* SiC [R-3m], (11-20) surface, 6.2 Å film: non-SCC DFTB (tight binding) specific surface energy 2.33 J/m2 [experiment: SiC (phase not stated): mean surface energy 2.8 J/m² (ceramic)]
* trigonal Cu3ZrZn2 [P-3m1]: SevenNet-0 (machine-learned potential) V/N 14.6 Å³/atom
* orthorhombic TiVMn2B2 [Fmm2]: revTPSS magnetization M 0.16 Bohr magnetons per atom
* cubic HfZr3N4 [Pm-3m], neutral interstitial H (H_i), 32-atom simulation cell: DFT (PBEsol) D(E) averaged from about 0.4 eV below to about 0.4 eV above E_F 0.296 states/eV per atom
* tetragonal Co2NiSi6 [I4/mmm]: DFT (PBEsol) D(E) averaged from about 0.4 eV below to about 0.4 eV above E_F 0.253 states/eV per atom
* Cu2GeTe3 [Imm2], (100) surface, 8.5 Å film: r2SCAN meta-GGA workfunction 5.03 eV
* orthorhombic SnGeSi4(010) surface [Imm2], film thickness: 6.1 Å, termination: H: PW91 VBM depth below vacuum 4.65 eV
* monoclinic Hg3Zn2SeTe4 [Cm], neutral interstitial Cu (Cu_i), 30 atoms per supercell, pure elements as reference: r2SCAN meta-GGA E_form 1.40 eV
* orthorhombic WMoTe4 [Pmn21], 2D sheet, thickness of 4 layers: PBE+D3(BJ) D(E) averaged from about 0.2 eV below to about 0.2 eV above E_F 0.257 states/eV per atom
* Sn3SSe5 [P31m]: r2SCAN+D3(BJ) V/N 25.8 Å³/atom
* MoTe4Br [P-1]: r2SCAN+D3(BJ) lattice parameter a 6.844 angstrom, unit-cell parameter b 7.873 angstrom, lattice parameter c 7.927 angstrom, calculated density 6.249 g/cm^3, mean NN distance 2.757 angstrom, mean layer spacing 6.573 angstrom
* trigonal Ga2AlN3(11-20) surface [P3m1], 9.5 Å slab: r2SCAN+rVV10 (remark: doubtful: it includes the strain energy of another functional's geometry) specific surface energy 2.33 J/m2
* CsKRb2I2Br2 [I-4m2]: PET-OMat-S+D3(BJ) (machine-learned potential) bulk modulus B_0 12 GPa
* ScIr3, (111) slab, thickness ≈ 9 Å, La substituted for the outermost Sc: r2SCAN meta-GGA (remark: doubtful) D(E) averaged from about 0.2 eV below to about 0.2 eV above E_F 0.720 states/eV per atom
* monoclinic Ga2Al3P4As [Cm]: DFT (PBEsol) shortest interatomic contact 2.363 angstrom
* tetragonal CuSnO2 [P4mm], 2D sheet, number of layers: 1: SevenNet-l3i5 (machine-learned potential) (remark: doubtful: it includes the strain energy of another functional's geometry) E_form -0.83 eV atom⁻¹